Simulation summary

At the r²SCAN+U+rVV10 level, NiBr$_{2}$ (nickelous bromide) in R$\bar{3}$m shows an energy above hull of 0.0 meV/atom and a density of 5.11 g/cm³. When it is measured, the density is 5.098 g/cm³ (trigonal).
At the HSE06 + spin-orbit coupling level, mobile holes (h⁺) in Sr$_{2}$GeTe$_{2}$S$_{2}$ in P2$_{1}$/m shows a highest power factor over relaxation time (300 K) of 2.9 ×10¹⁰ W/(m K² s), a highest power factor over relaxation time (600 K) of 7.8 ×10¹⁰ W/(m K² s) and a highest power factor over relaxation time (900 K) of 13 ×10¹⁰ W/(m K² s).
According to r²SCAN+rVV10, SiSeS in Cmmm (T/K = 300) has a frequency below which heat is carried (50%) of 87 cm-1 and a frequency below which heat is carried (90%) of 202 cm-1.
According to r²SCAN + spin-orbit coupling, AgZn$_{2}$AlSe$_{4}$ in I$\bar{4}$2m has a undoped Seebeck coefficient (900 K) of -739 μV/K.
At the r2SCAN level, Li$_{4}$RhH$_{4}$ in I4/m shows a resistivity at 300 K of 16.0 μΩ cm.
At the HSE06 + spin-orbit coupling level, pyrite-type OsS2 in Pa-3 shows a undoped Seebeck coefficient with scattering by density of states (600 K) of -515 μV/K and a undoped Seebeck coefficient with scattering by density of states (900 K) of -328 μV/K.
According to HSE06 + spin-orbit coupling, InGa$_{5}$As$_{4}$ in R3m has a undoped carriers of each sign (300 K) of 2e+21 per cm³, a undoped carriers of each sign (600 K) of 2e+21 per cm³ and a undoped carriers of each sign (900 K) of 2e+21 per cm³.
At the r²SCAN+U level, chrysoberyl-type beryllium chromite (T/K = 300) shows a lattice thermal conductivity of 48 W/(m K), an isotopically pure lattice thermal conductivity of 48 W/(m K), a lattice thermal conductivity in 100 nm grains of 20 W/(m K), a lattice thermal diffusivity of 16 mm²/s, an isochoric heat capacity of 2.96 MJ/(m³ K) and a heat capacity weighted anharmonic linewidth percent of frequency of 0.41.